Simulation summary

According to rev-vdW-DF2, Ti4GeSSe9 [Cm] has a theoretical E_gap of 0.00 eV.
At the hybrid DFT (HSE06) level, Mg2PtPd3 [Cmmm] (+1.5% biaxial strain in the (001) plane) shows a DOS near E_F (about ±0.2 eV) of 0.272 states/eV per atom, a total energy per atom referenced to zero strain of 1.204 meV per atom and an avg. in-plane stress (+ = tension) of 0.925 GPa.
At the DFT (r2SCAN) level, Mg3TaAu4 intermetallic [P4/mmm] (on the lattice of Mg3HfAu4) shows an elastic modulus C33 of 121.3 GPa, an elastic modulus C44 of 61.05 GPa, a VRH Poisson's ratio of 0.331, a longitudinal sound speed in the polycrystalline material of 3.408 km/s, a transverse sound velocity v_t of the polycrystalline aggregate of 1.714 km/s and an elastic Debye temperature θ_D of 218.4 K.
According to r²SCAN+D3(BJ), CH7P7O4 [Pc] (-1% biaxial strain in the (100) plane) has a total energy per atom referenced to zero strain of 0.220 meV per atom and an avg. in-plane stress (+ = tension) of -0.283 GPa.
At the DFT (PBEsol) level, Ga4AlSb2As3 [Imm2] (remark: doubtful: the gap is so narrow that the bands may be inverted) shows an electron effective mass of 0.02 m0.
At the MACE-MPA-0 (machine-learned potential) level, CoPtCuAl6 intermetallic [P4mm] shows an E_form of -0.38 eV per atom.
According to DFT-LDA, Rb2I3BrF2 [Amm2] (Amm2 order with 0% unlike pairs) has a theoretical E_gap of 0.79 eV.
At the DFT (PBEsol) level, TlPbI2Br [Pmmm] shows a theoretical smallest direct gap of 1.225 eV.
At the PET-OMAD-S (machine-learned potential) level, ordered Sr0.25Ca0.75Au [P3m1] shows an atomic volume of 28.8 Å3/atom.
According to r²SCAN+D3(BJ), Sn3PtS6Se2 [P3m1] has an electron effective mass of 0.54 m0.
At the DFT (PBEsol) level, Ag2Cu5 intermetallic [I4/mmm] (started as I4/mmm) shows a bulk modulus B_0 of 148 GPa.
At the hybrid DFT (HSE06) level, RhNiP [P4/nmm] shows a DOS near E_F (about ±0.2 eV) of 0.082 states/eV per atom.